Calculated properties

Cs7KF8 [Fm-3m] | PET-MAD-S 1.6+D3(BJ) (machine-learned potential) | ΔE_mix vs. Fm-3m CsF and Fm-3m KF: 16.62 meV per atom | Poisson's ratio ν_H in the Hill approximation: 0.297 | longitudinal wave speed c_L in a polycrystal: 3.062 km/s | v_t (polycrystal): 1.645 km/s | Debye temperature from elastic constants: 185.2 K